Simulation summary

BaLi₄GeSi₂ [P4/mmm] by SevenNet-0 (machine-learned potential) (remark: doubtful: it relaxed to a cell whose proportions differ from the given one's by over 8%) → bulk modulus 25 GPa
AgCo3Al4 [P4/mmm] by r²SCAN → bulk modulus 158 GPa